[ωB97X-D3(BJ)] transition state of the gas-phase ligand exchange WCl6 + Al(N(CH3)2)3 → W(N(CH3)2)Cl5 + Al(N(CH3)2)2Cl, singlet path, step 2 of 2: Al-Cl internuclear distance for the bond formed in going from reactants to products = 2.21 Å, Mayer bond order of the Al–Cl bond formed in the reaction = 0.69